DFT results

crystal	symmetry	theory	remark	excess enthalpy over a mechanical mixture of P-6m2 LaYO3 and P-6m2 LaLuO3 [meV atom⁻¹]
hexagonal La2YLuO6	P-6m2	DFT-LDA	doubtful: it includes the strain energy of another functional's geometry	2.012